First-principles data

Within PET-OMAD-S (machine-learned potential), In4BPSb4 (No. 160) is found to have an elastic constant C44 of 18.90 GPa, a Poisson's ratio (Hill average) of 0.316, a Vickers hardness (empirical estimate) of 3.153 GPa, a longitudinal speed of sound in a polycrystal of 3.711 km/s, a transverse speed of sound in a polycrystal of 1.925 km/s and an elastic Debye temperature of 208.5 K.

ZnAg2GeTe4 (No. 121) was studied in PET-MAD-S 1.6 (machine-learned potential), where its elastic constant C44 equals 23.42 GPa, its Poisson's ratio (Hill average) equals 0.336, its longitudinal speed of sound in a polycrystal equals 3.382 km/s, its transverse speed of sound in a polycrystal equals 1.679 km/s and its elastic Debye temperature equals 179.3 K.

Within PET-OMat-S (machine-learned potential), CdBeGe2As4 (No. 82) is found to have an elastic constant C44 of 42.25 GPa, a Poisson's ratio (Hill average) of 0.261, a longitudinal speed of sound in a polycrystal of 4.513 km/s, a transverse speed of sound in a polycrystal of 2.566 km/s and an elastic Debye temperature of 297.6 K.

NbVP2 (No. 164) was studied in PET-OMat-S (machine-learned potential), where its elastic constant C44 equals 188.5 GPa, its Poisson's ratio (Hill average) equals 0.233, its longitudinal speed of sound in a polycrystal equals 7.149 km/s, its transverse speed of sound in a polycrystal equals 4.220 km/s and its elastic Debye temperature equals 567.3 K.

Cu2HfY3 (No. 123) was studied in PET-OMat-S (machine-learned potential), where its elastic constant C44 equals 41.70 GPa, its Poisson's ratio (Hill average) equals 0.287, its longitudinal speed of sound in a polycrystal equals 3.997 km/s, its transverse speed of sound in a polycrystal equals 2.183 km/s and its elastic Debye temperature equals 255.9 K.

Cu2Pt3 (No. 164) was studied in SevenNet-l3i5 (machine-learned potential), where its elastic constant C44 equals 54.62 GPa, its Poisson's ratio (Hill average) equals 0.350, its longitudinal speed of sound in a polycrystal equals 4.093 km/s, its transverse speed of sound in a polycrystal equals 1.967 km/s and its elastic Debye temperature equals 270.9 K.

PtZn2Si (P63/mmc) was studied in PET-OMat-S (machine-learned potential), where its elastic constant C44 equals 25.98 GPa, its Poisson's ratio (Hill average) equals 0.370, its longitudinal speed of sound in a polycrystal equals 4.315 km/s, its transverse speed of sound in a polycrystal equals 1.958 km/s and its elastic Debye temperature equals 263.6 K.

Within PET-OMAD-S (machine-learned potential), AlGaCo2 (No. 123) is found to have an elastic constant C44 of 130.2 GPa, a Poisson's ratio (Hill average) of 0.290, a longitudinal speed of sound in a polycrystal of 6.174 km/s, a transverse speed of sound in a polycrystal of 3.356 km/s and an elastic Debye temperature of 496.1 K.